DFT results

PBE+D3(BJ) predicts that a 2D slab of monoclinic SnZrS4 [No. 10] (1L) has a cleavage energy E_cl of 0.35 J/m^2. LDA predicts that a 2D slab of 3R-molybdenum diselenide (2L) has a cleavage energy E_cl of 0.23 J/m^2.